First-principles data

LAK gives B1 Ni1 Rh2 Y1 [P4/mmm, #123] ([100] axis strained by +2%, remaining dimensions unchanged) a N(E) within ~0.2 eV of EF of 0.063 states/eV per atom.

hybrid DFT (HSE06) predicts that As1 Ga3 In1 N3 [Cm, #8] ((010)-plane biaxial strain: +2%) has a N(E) within ~0.2 eV of EF of 0.046 states/eV per atom, an E_strain of 10.17 meV/atom and an average in-plane stress (tensile positive) of 5.274 GPa.

hybrid DFT (HSE06) gives Ba1 O6 Sr1 Ta2 [P4/mmm, #123] (strained +2.4% in shear between [001] and [110]) a N(E) within ~0.2 eV of EF of 0.210 states/eV per atom, an E_strain of 1.442 meV/atom and a stress in shear of 1.482 GPa.

SCAN predicts that Zr2MoRh [P4/mmm] (on the lattice of Zr2MoAg) has a N(E) within ~0.2 eV of EF of 0.905 states/eV per atom and an average band velocity magnitude at EF of 3.134 10⁵ m/s.

HISS predicts that C2 Ta3 Ti1 [P3m1, #156] has a N(E) within ~0.2 eV of EF of 0.376 states/eV per atom.

rVV10 gives AuGaTe2 [P1] a N(E) within ~0.2 eV of EF of 0.103 states/eV per atom.

BLYP predicts that Co1 Ir2 Ni1 [C2/m, #12] (+1.5% axial strain in the [100] direction) has a N(E) within ~0.2 eV of EF of 1.398 states/eV per atom, an average band velocity magnitude at EF of 3.296 10⁵ m/s, a spin polarisation in the vicinity of the Fermi level of -13.24 % and a maximum site-projected spin moment of 1.601 μ_B.

DFT (r2SCAN) gives Pd1 Ti1 Zr1 [P4/nmm, #129] ((001)-plane biaxial strain: +0.8%) a N(E) within ~0.2 eV of EF of 0.752 states/eV per atom, an E_strain of 0.526 meV/atom and an average in-plane stress (tensile positive) of 0.911 GPa.

DFT (LDA) gives Ge1 Si5 Ta1 Ti2 [C2, #5] a N(E) within ~0.2 eV of EF of 0.298 states/eV per atom.

DFT (LDA) gives Ag1 Au1 S2 [C2/m, #12] a N(E) within ~0.2 eV of EF of 0.149 states/eV per atom.

HSE12s gives O2 S2 Ti3 Zr1 [P3m1, #156] (lattice parameters set to ZrTi3C2S2 values) a N(E) within ~0.2 eV of EF of 0.550 states/eV per atom.

r2SCAN+D3(BJ)-ATM predicts that Ta5V [P4/mmm] has a N(E) within ~0.2 eV of EF of 1.403 states/eV per atom.